Calculated properties

Q: What does PBE0-D3(BJ)//ωB97X-D3(BJ) give for the reactant complex of the gas-phase protolysis Nb(CH3O)3F2 + CH3OH → Nb(CH3O)4F + HF (singlet) (remark: not checked against measurements)?
A: The H(298 K) − ΣH(free reactants, 298 K) is -60.8 kJ/mol.

Task: estimate the PBE0-D3(BJ)//ωB97X-D3(BJ) result for the pre-reactive complex for the oxidative addition reaction RhH(CO)3 + H2S → RhH2(SH)(CO)3 in the gas phase (S = 0) (remark: not checked against measurements).
Answer: H(298 K) − ΣH(free reactants, 298 K) -32.0 kJ/mol

Q: What does PW6B95-D3(BJ)//ωB97X-D3(BJ) give for the entrance-channel complex for gas-phase formation of Sn(SiHCl2)Cl from SnCl2 and SiHCl by insertion (S = 0) (remark: not checked against measurements)?
A: The H(298 K) − ΣH(free reactants, 298 K) is -120.9 kJ/mol.

Task: estimate the r2SCAN-D4//ωB97X-D3(BJ) result for the association complex formed by SiH2(CH3)2 and AlH3 in the gas phase before they exchange ligands to yield SiH3CH3 and AlH2(CH3) (S = 0) (remark: not checked against measurements).
Answer: H(298 K) − ΣH(free reactants, 298 K) -41.0 kJ/mol

Task: estimate the PBE0-D3(BJ)//ωB97X-D3(BJ) result for the pre-abstraction complex for WOF4 + SiH3 → WOF3 + SiH3F (gas phase) (in the doublet electronic state) (remark: not checked against measurements; strong spin-orbit coupling is left out).
Answer: H(298 K) − ΣH(free reactants, 298 K) -23.1 kJ/mol

Q: What does ωB97M-V//ωB97X-D3(BJ) give for the reactant complex of the gas-phase ligand exchange TaH2F3 + BH3 → TaH3F2 + BH2F (singlet) (remark: not checked against measurements)?
A: The H(298 K) − ΣH(free reactants, 298 K) is -176.2 kJ/mol.

Task: estimate the PW6B95-D3(BJ)//ωB97X-D3(BJ) result for the initial complex formed between WCl5 and CH3CH2OH in the gas phase before protolytic cleavage to W(CH3CH2O)Cl4 and HCl (in the doublet electronic state) (remark: not checked against measurements; strong spin-orbit coupling is left out).
Answer: H(298 K) − ΣH(free reactants, 298 K) -82.6 kJ/mol

Task: estimate the PBE0-D3(BJ)//ωB97X-D3(BJ) result for the reactant complex of the gas-phase protolysis RuCl4 + H2O2 → Ru(OOH)Cl3 + HCl (singlet) (remark: not checked against measurements; a ground state's spin is unsure).
Answer: H(298 K) − ΣH(free reactants, 298 K) -49.1 kJ/mol

Q: What does r2SCAN-D4//ωB97X-D3(BJ) give for an intermediate in the gas-phase ligand-exchange reaction ZrF4 + BCl3 → ZrClF3 + BCl2F (spin singlet, original and newly formed bonds coexisting) (remark: not checked against measurements)?
A: The H(298 K) − ΣH(free reactants, 298 K) is -47.2 kJ/mol.

Task: estimate the PW6B95-D3(BJ)//ωB97X-D3(BJ) result for the association complex formed by Sc(C2H5)2Br and Zn(C2H5)2 in the gas phase before they exchange ligands to yield Sc(C2H5)3 and Zn(C2H5)Br (S = 0) (remark: not checked against measurements).
Answer: H(298 K) − ΣH(free reactants, 298 K) -114.1 kJ/mol

Q: What does PW6B95-D3(BJ)//ωB97X-D3(BJ) give for the association complex formed by PtHF5 and AlH3 in the gas phase before they exchange ligands to yield PtH2F4 and AlH2F (S = 1) (remark: not checked against measurements; a species has a lower, rearranged form; strong spin-orbit coupling is left out)?
A: The H(298 K) − ΣH(free reactants, 298 K) is -400.1 kJ/mol.

Q: What does ωB97M-V//ωB97X-D3(BJ) give for an intermediate in the gas-phase ligand-exchange reaction WBr5 + AlI3 → WBr4I + AlBrI2 (spin doublet, holding both the reactant bond and the product bond) (remark: not checked against measurements; strong spin-orbit coupling is left out)?
A: The H(298 K) − ΣH(free reactants, 298 K) is -94.7 kJ/mol.

Q: What does ωB97M-V//ωB97X-D3(BJ) give for the product-side complex in the gas-phase protolytic ligand exchange PtF6 + CH3SH → Pt(CH3S)F5 + HF (S = 1) (remark: not checked against measurements; strong spin-orbit coupling is left out)?
A: The H(298 K) − ΣH(free reactants, 298 K) is -315.0 kJ/mol.

Task: estimate the ωB97M-V//ωB97X-D3(BJ) result for an intermediate of the gas-phase ligand exchange Rh(MeCp)(chd) + AlCl3 → Rh(chd)Cl + Al(MeCp)Cl2 (singlet, with both the old and the new bonds; chd: 1,3-cyclohexadiene) (remark: not checked against measurements).
Answer: H(298 K) − ΣH(free reactants, 298 K) -43.6 kJ/mol

Task: estimate the PBE0-D3(BJ)//ωB97X-D3(BJ) result for the product complex of the gas-phase reaction Ti(N(CH3)2)4 + Si(NH2)4 → Ti(N(CH3)2)3(NH2) + Si(NH2)3(N(CH3)2) (singlet; second reactant: a molecular model of an amino group; surface modeled: silicon nitride) (remark: not checked against measurements).
Answer: H(298 K) − ΣH(free reactants, 298 K) -18.8 kJ/mol

Task: estimate the PBE0-D3(BJ)//ωB97X-D3(BJ) (ωB97X-V for some structures) result for the reactant complex of the gas-phase oxidative addition Ru(PhEt) + HBr → RuH(PhEt)Br (triplet; PhEt: ethylbenzene) (remark: not checked against measurements).
Answer: H(298 K) − ΣH(free reactants, 298 K) -59.5 kJ/mol

Q: What does ωB97M-V//ωB97X-D3(BJ) give for an intermediate of the gas-phase ligand exchange CoCp2 + Al(CH3)3 → Co(CH3)Cp + Al(CH3)2Cp (spin doublet, holding both the reactant bond and the product bond) (remark: not checked against measurements)?
A: The H(298 K) − ΣH(free reactants, 298 K) is 18.5 kJ/mol.

Q: What does PW6B95-D3(BJ)//ωB97X-D3(BJ) give for the post-reaction complex of the silylation HfF4 + Si2Cl6 → Hf(SiCl3)F3 + SiCl3F in the gas phase (S = 0) (remark: not checked against measurements)?
A: The H(298 K) − ΣH(free reactants, 298 K) is 28.0 kJ/mol.

Task: estimate the PW6B95-D3(BJ)//ωB97X-D3(BJ) result for the reactant complex (RC) of the silylation MoI4(g) + SiHCl3(g) → Mo(SiCl3)I3(g) + HI(g) (S = 1) (remark: not checked against measurements).
Answer: H(298 K) − ΣH(free reactants, 298 K) -16.9 kJ/mol

Task: estimate the r2SCAN-D4//ωB97X-D3(BJ) result for the reactant complex of the gas-phase abstraction Mo(PhEt)2 + CH3 → Mo(cyclo[C(CH2CH2)CHCHCHCHCH])(PhEt) + CH4 (doublet; PhEt: ethylbenzene) (remark: not checked against measurements).
Answer: H(298 K) − ΣH(free reactants, 298 K) -4.1 kJ/mol

Q: What does r2SCAN-D4//ωB97X-D3(BJ) give for the initial complex formed between Hf(OH)2F2 and H2O in the gas phase before protolytic cleavage to Hf(OH)3F and HF (S = 0) (remark: not checked against measurements)?
A: The H(298 K) − ΣH(free reactants, 298 K) is -63.6 kJ/mol.

Q: What does PW6B95-D3(BJ)//ωB97X-D3(BJ) give for the product-side complex in the gas-phase protolytic ligand exchange PtF6 + HCl → PtClF5 + HF (S = 1) (remark: not checked against measurements; strong spin-orbit coupling is left out)?
A: The H(298 K) − ΣH(free reactants, 298 K) is -109.0 kJ/mol.

Task: estimate the PBE0-D3(BJ)//ωB97X-D3(BJ) result for the reactant complex of the gas-phase abstraction Ru(PhEt)(chd) + F → Ru(cyclo[C(CHCH3)CHCHCHCHCH])(chd) + HF (doublet; PhEt: ethylbenzene, chd: 1,3-cyclohexadiene) (remark: not checked against measurements).
Answer: H(298 K) − ΣH(free reactants, 298 K) -231.6 kJ/mol

Q: What does ωB97M-V//ωB97X-D3(BJ) give for the reactant complex of the gas-phase abstraction Ni(EtCp)2 + OH → Ni(cyclo[C(CH2CH2)CHCHCHCH])(EtCp) + H2O (in the doublet electronic state) (remark: not checked against measurements)?
A: The H(298 K) − ΣH(free reactants, 298 K) is -102.0 kJ/mol.